## C14H24N2NiO15P4 (C2/c, #15), at 2 GPa
rVV10 results
remark: without LO-TO splitting
highest Γ-point phonon frequency: 3243 cm-1